With DFT-PBE, we obtain for AlO4Ta (C2/m, No. 12) ((001) biaxial strain, ε∥ = -3.6%, ε⊥ = 0) a theoretical smallest direct gap of 4.709 eV.